DFT results

According to scalar-relativistic Hartree-Fock, the iron–gold neutral-atom pair in isolation (lowest-energy spin-unrestricted solution found) (remark: unlike r2SCAN's) has a net number of unpaired spins (1.3 Å apart) of 5 and a net number of unpaired spins (1.4 Å apart) of 5. At the harmonic transition-state theory on r²SCAN+rVV10//rev-vdW-DF2 level, the surface reaction MoO₂Br₂_ads + H_ads → MoO₂Br_ads + HBr_ads on Si-terminated tetragonal MoSi₂(112) (remark: the same calculation in rev-vdW-DF2 missed its lab check on barriers; the surface itself rearranges) shows a log10 of the backward rate constant in s⁻¹ (300 °C, per site at unit coverages) of 6.9. At the optB88-vdW//rev-vdW-DF2 level, SiClCH₃(ads) → SiCH₃(ads) + Cl(ads) on CoSi(100) with mixed Co/Si termination (remark: not checked against measurements) shows a reaction energy (each species adsorbed separately) of 0.15 eV. According to rev-vdW-DF2, Mo(C₆H₆)₂ adsorbed on C₆H₆-precovered Mo(110) with 1.1 C₆H₆ per nm² (slab area 1.75 × 10⁻¹⁴ cm² per cell) has a net Bader charge on the adsorbate of -0.78 e, a work function change on adsorption of -0.39 eV and a highest harmonic wavenumber of the adsorbate of 3092 cm-1. At the r2SCAN meta-GGA level, V_O defect in the interface region of a-Al₂O₃ on a-InGaZnO₄ (6.4 Å into the amorphous InGaZnO4 from interface 1, total charge +2, reaction: H in the O vacancy + H on a nearby anion → the vacancy + H2) (remark: one path at one site in one model; not checked against measurements) shows a forward barrier of 0.42 eV, a reverse barrier of 0.48 eV and a reaction energy (final less initial state) of -0.06 eV. At the r²SCAN molecular dynamics level, the recoil ejection of Si from the surface of bare p(2×2)-reconstructed Si₀.₅Ge₀.₅(100) surface with buckled dimers (kick 25° from the outward normal at a random open azimuth to the Si atom, which has 3 Si-Ge bonds to the surface and lies 0.88 Å below the highest atom, 1.22 nm² cell at 0 K) (remark: not checked against measurements) shows a threshold recoil energy of 6.64 eV and a ratio of the threshold recoil energy to the frozen-atom removal energy of 1.12. According to r²SCAN+rVV10//rev-vdW-DF2, CN* on Ir(111) (remark: the same calculation in rev-vdW-DF2 missed its lab check) has a formation energy (against CH4(g), NH3(g) and H2(g)) of 2.53 eV. At the transition-state theory on optB88-vdW//r²SCAN+rVV10 level, the reaction RuCpEt(CO)2 → C9H9O2Ru* + H* (by C-H scission; RuCpEt(CO)2 = dicarbonyl(cyclopentadienyl)(ethyl)ruthenium) at a full inhibitor layer of (dimethylamino)trimethylsilane (bound by SiMe3(NMe2) → SiC5H14N* + ½ H2; 1.9 per nm²) on clean (0001) facet of Ru (lateral cell area 1.57 nm², under 10 Pa of gas) (remark: not checked against measurements; an unconfirmed saddle; assumes that the H is carried off; the inhibitors move aside, over an unknown barrier; with estimated vibrations) shows a log10 of the net rate per site in s⁻¹, ignoring competing reactions (150 °C) of -5.6, a log10 of the net rate per site in s⁻¹, ignoring competing reactions (250 °C) of -5.1 and a log10 of the net rate per site in s⁻¹, ignoring competing reactions (350 °C) of -4.8.